| compound | symmetry | functional | near-Fermi-level density of states (DOS, window half-width ≈ 0.2 eV) [states/eV per atom] | spin polarisation near the Fermi level [%] | G_VRH [GPa] | E_Hill [GPa] | maximum local spin moment [Bohr magnetons] | Poisson's ratio (Hill) |
|---|---|---|---|---|---|---|---|---|
| ZnCu2Ni6 | Fmmm | r²SCAN | 1.010 | -67.05 | 80.96 | 212.5 | 0.603 | 0.312 |